{"compound": "MoTe", "space_group": "P63/m", "system": "(10-10) surface", "method": "r²SCAN", "surface energy [J/m2]": 0.04}
{"compound": "tetragonal MgPt5Zn2", "space_group": "I4/mmm, no. 139", "system": "B at an interstitial site (B_i)", "method": "r²SCAN", "binding energy of one added B atom [eV]": 0.14, "volume that one added B atom takes up [Å³]": 12.3, "change of the cell's net moment with one B atom added [μB]": 0.00}
{"compound": "double perovskite Ca2GaTaO6", "method": "HSE06", "computed band gap [eV]": 6.08}
{"compound": "monoclinic Ti6N5", "space_group": "C2/m, no. 12", "method": "r²SCAN", "density [g/cm³]": 5.23, "energy above competing phases [meV/atom]": -31, "cohesive energy [eV/atom]": 6.59, "states at Fermi level [per eV per atom]": 0.45}
{"compound": "orthorhombic CoNi3GaGe3", "space_group": "Pmn21, no. 31", "method": "r²SCAN", "shear modulus [GPa]": 68, "Young's modulus [GPa]": 176}
{"compound": "monoclinic Pd5Si2", "space_group": "C2/c, no. 15", "method": "r²SCAN", "magnetic moment [μB/atom]": 0.00}
{"compound": "tetragonal Al2Te3(103) surface", "space_group": "I-42d, no. 122", "method": "r²SCAN", "remark": "may be polar", "surface energy [J/m2]": 0.18}
{"compound": "monoclinic Sr5Hf2N6", "space_group": "C2/m, no. 12", "method": "r²SCAN", "volume [Å³/atom]": 19.3}
{"compound": "cubic MgZr3N4", "space_group": "Pm-3m, no. 221", "system": "wavelength: 633, thickness: 10", "method": "r²SCAN, from the optical spectrum", "plasma energy of the free electrons [eV]": 6.32}
{"compound": "α′-Ag3In", "space_group": "Pm-3m", "method": "r²SCAN", "density [g/cm³]": 9.92, "energy above competing phases [meV/atom]": 13, "cohesive energy [eV/atom]": 2.79, "states at Fermi level [per eV per atom]": 0.29}
{"compound": "monoclinic Cs2KYH6(001) surface", "space_group": "P21, no. 4", "method": "r²SCAN", "surface energy [J/m2]": 0.20}
{"compound": "InNbO4", "space_group": "P2/c", "system": "(010) surface", "method": "HSE06, with the vacuum from r²SCAN+rVV10", "electron affinity by HSE06 at the most stable face [eV]": 3.10}
{"compound": "orthorhombic PbO", "space_group": "Pmc21, no. 26", "method": "r²SCAN+rVV10", "magnetic moment [μB/atom]": 0.00}
{"compound": "orthorhombic Gd7AlV8O32", "space_group": "Fmm2, no. 42", "method": "HSE06", "computed band gap [eV]": 4.44}
{"compound": "rhombohedral CuHf2N3", "space_group": "R-3m, no. 166", "method": "HSE06", "formation energy [eV/atom]": -1.33}
{"compound": "rhombohedral Ba3NiO4", "space_group": "R-3c, no. 167", "method": "r²SCAN", "remark": "the magnetic order is undecided", "largest atomic moment [μB]": 1.34, "magnetisation [T]": 0.16, "lead of parallel spins over the best other order [meV per magnetic atom]": 0.0}
{"compound": "tetragonal ordered Mg0.5Zn0.5O", "space_group": "I41/amd, no. 141", "method": "r²SCAN+rVV10", "shear modulus [GPa]": 104, "Young's modulus [GPa]": 262}
{"compound": "hexagonal CsNi3In5", "space_group": "P6/mmm, no. 191", "method": "r²SCAN+rVV10", "bulk modulus [GPa]": 35}
{"compound": "Na4(BH4)3Br", "space_group": "P-42m", "method": "HSE06", "computed band gap [eV]": 7.21}
{"compound": "monoclinic ordered AlAs0.25P0.75", "space_group": "P2/m, no. 10", "method": "r²SCAN", "density [g/cm³]": 2.70, "cohesive energy [eV/atom]": 4.10}
{"compound": "tetragonal GaS", "space_group": "P42/m, no. 84", "method": "r²SCAN+rVV10, without spin-orbit coupling, at 300 K", "density-of-states mass of the electrons [mₑ]": 1.98, "density-of-states mass of the holes [mₑ]": 5.74}
{"compound": "rhombohedral Al2Hf3N6", "space_group": "R-3m, no. 166", "method": "r²SCAN+rVV10", "formation energy [eV/atom]": -1.74}
{"compound": "Be2Zn3Al5As5Te5", "space_group": "P-4", "system": "S on As's site", "method": "the study of a defect in HSE06 (with r²SCAN's lattice and size correction)", "S's donor level below the conduction-band bottom, by HSE06 [eV]": 0.31, "defect's acceptor level by HSE06, above the valence-band top [eV]": 2.10, "defect's deepest level by HSE06, from the nearer band edge [eV]": 0.31}
{"compound": "hexagonal Ta3C2", "space_group": "P63mc, no. 186", "method": "r²SCAN", "bulk modulus [GPa]": 285}